Calculations on Cs2PbClBr5 (space group I4mm) with PET-OMat-S (machine-learned potential) yield an E_f of -1.3 eV/atom.